DFT results

We ran HSE06 on Ge₂OS in R-3 and found that its calculated least direct gap is 1.09 eV, its calculated band gap with spin-orbit coupling is 1.02 eV, its density is 3.38 g/cm³ and its energy above competing phases is 184 meV/atom.

We ran r²SCAN on Ge₂Mg₅Te₂ in Cmce and found that its net moment is 0.00 μB/atom.

We ran r²SCAN on Bi₂KLaO₅ in Pnma and found that its shear modulus is 28 GPa and its Young's modulus is 72 GPa.

We ran r²SCAN on Al₈BaCsLaMg₈N₁₆Sr in I-4 and found that its electronic permittivity by r2SCAN is 5.07.

We ran r²SCAN on CrCuS₆Ti₂ in Cm and found that its volume is 18.6 Å³/atom.

We ran r²SCAN on the (111) surface of YNiSi3 in Cmmm (no spin) and found that its surface energy is 1.52 J/m2.

When CeHfO₄ in I4₁/a is calculated with r²SCAN, the density is 8.50 g/cm³, the energy above competing phases is 70 meV/atom and the cohesive energy is 7.31 eV/atom.

We ran r²SCAN on LaCoN2 in P4/nmm and found that its largest atomic moment is 1.85 μB, its magnetisation is 0.00 T, its size of the spin polarisation at Fermi level is 0.00 % and its lead of parallel spins over the best other order is -70 meV per magnetic atom.

When BaCaLi₃N₄P in P2₁ is calculated with PBE0, the net moment is 0.00 μB/atom.

We ran r²SCAN on CaLi₂O₂ in P-3m1 and found that its density is 2.74 g/cm³, its energy above competing phases is 26 meV/atom and its cohesive energy is 4.63 eV/atom.

We ran r²SCAN+D4 on H₂N₄OSi₄ in Cmc2₁ and found that its shear modulus is 45 GPa and its Young's modulus is 106 GPa.

We ran r²SCAN on In2SiO4F2 in Pnma and found that its density is 5.72 g/cm³, its energy above competing phases is 7 meV/atom and its cohesive energy is 5.05 eV/atom.